DFT results

Q: What does r2SCAN give for FeGa (space group R3̄m)?
A: The elastic stiffness C11 is 196 GPa, the elastic stiffness C12 is 102 GPa, the elastic stiffness C13 is 90.9 GPa, the elastic stiffness C33 is 201 GPa, the elastic stiffness C44 is 63.6 GPa and the elastic stiffness C14 is -18.6 GPa.

Q: What does r2SCAN+rVV10 give for K2TeSe3 (space group P21/c)?
A: The elastic stiffness C11 is 24.8 GPa, the elastic stiffness C12 is 3.7 GPa, the elastic stiffness C13 is 6.6 GPa, the elastic stiffness C22 is 35.3 GPa, the elastic stiffness C23 is 4.7 GPa and the elastic stiffness C33 is 30.5 GPa.

Q: What does r2SCAN+rVV10 give for C₁₄H₃₈N₄NiO₁₀ (space group P1̄)?
A: The elastic stiffness C44 is 10.9 GPa, the elastic stiffness C55 is 4.7 GPa, the elastic stiffness C66 is 4.6 GPa, the elastic stiffness C14 is -0.5 GPa, the elastic stiffness C15 is -2.1 GPa and the elastic stiffness C16 is -0.9 GPa.

Task: estimate the r2SCAN result for Fe₇Ga₃ (space group C2/m).
Answer: elastic stiffness C44 132 GPa, elastic stiffness C55 52.1 GPa, elastic stiffness C66 128 GPa, elastic stiffness C15 3.4 GPa, elastic stiffness C25 6.7 GPa and elastic stiffness C35 2.0 GPa